PBE gives rhombohedral Te3MoO12 in R-3 (+1% biaxial strain in the (0001) plane) a strain energy per atom of 1.310 meV per atom and an average in-plane normal stress (+ tensile, − compressive) of 1.940 GPa.

SevenNet-0+D3(BJ) (machine-learned potential) predicts that trigonal Ga6In2Se5S3 in P3m1 (-1.6% uniaxial strain along [11-20]) has a strain energy per atom of 1.310 meV per atom and an applied uniaxial stress (σ > 0 for tension) of -1.052 GPa.

rigid-ion Morse (force field) gives monoclinic SnMg2GeO6 in Cm (-1.6% biaxial strain in the (100) plane) a strain energy per atom of 3.898 meV per atom and an average in-plane normal stress (+ tensile, − compressive) of -3.333 GPa.

LDA predicts that trigonal Sc2Ge2Te5 in P-3m1 (-2.4% biaxial strain in the (0001) plane) has a strain energy per atom of 9.885 meV per atom and an average in-plane normal stress (+ tensile, − compressive) of -2.514 GPa.

MACE-MPA-0+D3(BJ) (machine-learned potential) gives trigonal Cd2SSe in P3m1 (+1.5% biaxial strain in the (11-20) plane) a strain energy per atom of 2.492 meV per atom and an average in-plane normal stress (+ tensile, − compressive) of 1.006 GPa.

MACE-MPA-0 (machine-learned potential) predicts that monoclinic Sn3Ni4Si in Pm (+3% biaxial strain in the (010) plane) has a strain energy per atom of 3.113 meV per atom and an average in-plane normal stress (+ tensile, − compressive) of 0.896 GPa.

non-SCC DFTB (tight binding) predicts that stishovite (SiO2) in P42/mnm (+1.5% shear strain between [110] and [001]) has a strain energy per atom of 1.479 meV per atom and a shearing stress (τ) of 4.226 GPa.

PBEsol gives NaCdSb in Pnma (-2.4% biaxial strain in the (100) plane) a strain energy per atom of 8.558 meV per atom and an average in-plane normal stress (+ tensile, − compressive) of -2.283 GPa.